| crystal | space group | system | measured | functional | remark | result |
|---|---|---|---|---|---|---|
| NiAs-type NbS | - | under biaxial strain of +1.5% in the (101̄0) plane | - | HSE06 | - | calculated VBM–CBM gap 0.00 eV |
| As1 Ba2 F2 Sb1 Zn2 | No. 99 | - | - | PET-MAD-S 1.6 (machine-learned potential) | without LO-TO splitting | highest Γ-point phonon frequency 255 cm⁻¹ |
| Ga1 Nb1 | No. 63 | - | - | r2SCAN+SOC | - | density of states N(E) averaged over approximately EF ± 0.2 eV 0.249 states/eV per atom; mean Fermi speed 4.262 10⁵ m/s |
| face-centered cubic Pd | - | uniaxially strained by -0.8% along [111] | unstrained Pd (Fm-3m): resistivity 10.7 μΩ cm (99.9% purity) | PBEsol | - | intrinsic resistivity at 300 K 7.9 μΩ cm |
| Bi1 Cu2 La1 O2 Se2 | No. 99 | - | - | PBEsol | - | volume per atom 17.1 Å³ per atom |
| Ca4 O5 Zn1 | No. 79 | strained +5.4% in shear between [001] and [110] | - | rigid-ion Morse (force field) | - | strain energy Es 5.915 meV per atom; tangential stress 2.736 GPa |
| Au1 P1 Sr2 | No. 166 | - | - | r2SCAN | - | lattice parameter along the a axis 4.519 Å; lattice constant c 21.40 Å; mass per unit volume 5.308 g cm⁻³; nearest-neighbor distance averaged over all atoms 3.096 Å |
| Au1 Ni1 Sr1 Zn1 | No. 160 | - | - | MACE-MPA-0 (machine-learned potential) | - | bulk elastic modulus 51 GPa |
| Bi1 Nb1 O4 | No. 88 | - | - | PBEsol | - | hole eff. mass (directional harmonic avg.) 1.259 m0 |
| Ca1 Pb1 Sr2 Te4 | No. 10 | uniaxially strained by +1% along [001] | - | HSE06 | without LO-TO splitting | highest Γ-point phonon frequency 174 cm⁻¹ |
| ordered In₀.₆Al₀.₄P₀.₈Sb₀.₂ | No. 44 | - | - | r2SCAN | without LO-TO splitting | highest Γ-point phonon frequency 411 cm⁻¹ |
| MgGaAlSeS2Te | P1 | -0.8% biaxial strain in the (001) plane | - | HSE06 | - | calculated lowest direct bandgap 3.017 eV; strain energy Es 0.479 meV per atom; average in-plane stress (tensile positive) -0.379 GPa |